{"compound": "Pd₃ZrSc₂", "space_group": "#123", "system": "neutral B at an interstitial site, 24-atom cell", "method": "HISS", "DOS near EF (about ±0.4 eV) [states/eV per atom]": 0.516}
{"compound": "gray tin (tin)", "system": "substitutional Cr dopant, 1 in 32", "method": "r²SCAN", "DOS near EF (about ±0.4 eV) [states/eV per atom]": 0.185, "largest local spin magnetic moment μ_spin [Bohr magnetons]": 3.725}
{"compound": "SrNbIr", "space_group": "P4/nmm", "system": "Hf substituting for Nb, 1 in 8", "method": "r²SCAN", "DOS near EF (about ±0.4 eV) [states/eV per atom]": 0.780}
{"compound": "Zn₃Ir₂Ti₃", "space_group": "#189", "system": "neutral Zn antisite on the Ti site, 24-atom cell", "method": "GGA-PBEsol", "DOS near EF (about ±0.4 eV) [states/eV per atom]": 0.615}
{"compound": "NiCoFe₁₀", "space_group": "#2", "method": "HISS", "DOS near EF (about ±0.4 eV) [states/eV per atom]": 0.282, "spin polarization around the Fermi energy [%]": -31.93, "largest local spin magnetic moment μ_spin [Bohr magnetons]": 3.115}
{"compound": "TiNbPdZn", "space_group": "P4mm", "system": "neutral O interstitial, 32-atom cell", "method": "GGA-PBEsol", "DOS near EF (about ±0.4 eV) [states/eV per atom]": 0.717}
{"compound": "NiMoV₂", "space_group": "#123", "method": "BEEF-vdW", "DOS near EF (about ±0.4 eV) [states/eV per atom]": 1.242}
{"compound": "Ca3AlO", "space_group": "Pm-3m", "system": "Ta substituting for Ca, 1 in 24", "method": "r2SCAN+SOC", "remark": "doubtful", "DOS near EF (about ±0.4 eV) [states/eV per atom]": 0.416}